orthorhombic YIrZn$_2$ in No. 62
functional: r2SCAN meta-GGA
zz component of the Ir electric-field-gradient tensor in its principal axis system: 35.0 ×10²¹ V/m²
quadrupole asymmetry parameter for iridium: 0.26
magnitude of e²qQ/h at the Ir site: 691 MHz
highest Ir NQR frequency: 349 MHz

YCrB4 in Pbam
functional: r2SCAN with spin–orbit coupling
magnetic anisotropy energy density: 0.017 MJ/m³
MCA energy: 0.0064 meV per magnetic atom

tetragonal CsTlGeBr$_4$ in No. 107
functional: r2SCAN+rVV10 shifted to the HSE06 gap
direct absorption onset at α = 10 μm⁻¹: 2.17 eV

cubic NbPtGa in No. 216
functional: r2SCAN meta-GGA
effective mass of the hole polaron: 0.33 mₑ

tetragonal Pt$_4$AgAu$_4$ in No. 139, Au-197 Mossbauer data
functional: r2SCAN meta-GGA
electric quadrupole splitting at the gold nucleus: -0.48 mm/s
zz component of the Au electric-field-gradient tensor in its principal axis system: -4.42 ×10²¹ V/m²
quadrupole asymmetry parameter for gold: 0.34

tetragonal Sc$_3$AuGa$_2$ in No. 123
functional: r2SCAN meta-GGA
zz component of the Au electric-field-gradient tensor in its principal axis system: -1.14 ×10²¹ V/m²
quadrupole asymmetry parameter for gold: 0.00
magnitude of e²qQ/h at the Au site: 15.0 MHz
highest Au NQR frequency: 7.52 MHz

γ-Ca$_2$SiO$_4$, substitutional Al impurity at the Si site, in the growth environment that most promotes this defect
functional: r2SCAN with HSE06 band edges
remark: further charges may be stable
midgap formation energy: 0.07 eV

tetragonal Rh$_6$IrAl in No. 123
functional: r2SCAN meta-GGA
zz component of the Ir electric-field-gradient tensor in its principal axis system: 0.11 ×10²¹ V/m²
quadrupole asymmetry parameter for iridium: 0.00
magnitude of e²qQ/h at the Ir site: 2.16 MHz
highest Ir NQR frequency: 1.08 MHz